Computed values

crystal, system, theory, remark, log10 of the prefactor of the reaction from the adsorbed state in s⁻¹ (250 °C), log10 of the rate constant of the reaction from the adsorbed state in s⁻¹ (250 °C)
bare W(110) surface, "reaction pyrrole → NC4H4* + H* (by N-H scission), cell footprint 1.13 nm², gas pressure set to 10 Pa", transition-state theory on r2SCAN+rVV10, this method missed its lab check on sticking probabilities; with estimated vibrations, 13.5, 6.0